First-principles data

crystal; symmetry; system; theory; electron affinity [eV]
Ag3SiTe4; I-42m; (100) surface, 12.3 Å film; r2SCAN; 4.58